Computed values

SnHF5 (C2/c, #15), 119Sn Mössbauer parameters | r2SCAN+rVV10 | Sn IS vs. CaSnO3 or SnO2: -0.13 mm/s | Sn Mössbauer ΔEQ: 2.09 mm/s | tin electric field gradient (Vzz): -24.3 ×10²¹ V/m² | Sn quadrupolar asymmetry parameter ηQ: 0.48
CoW3P6O24 (R3, #146) | r2SCAN+U | net magnetization: 0.03 μ_B/atom